First-principles data

crystal & case & functional & remark & minimum segregation energy over all sites, relative to a substitutional site in bulk Rh (negative if bound) [eV] \\
\hline
fcc Rh symmetric tilt Σ5 (210)/[001] GB with Ge solute & area per solute atom of 0.81 nm² & DFT-PBEsol & the same calculation in r2SCAN missed its lab check & -0.87 \\